First-principles data

We ran r2SCAN meta-GGA on Ag2LiPt9 in P-3m1, No. 164 and found that its mean atomic volume is 15.2 A^3/atom.